Simulation summary

DFT-PBEsol gives a neutral vacancy on the Si sublattice (V_Si) (site 2 of 2) in ordered Ge₀.₂₅Si₀.₇₅O₂ (Cmmm) (supercell size: 24 atoms, reference: pure elements) a defect formation energy of 14.21 eV.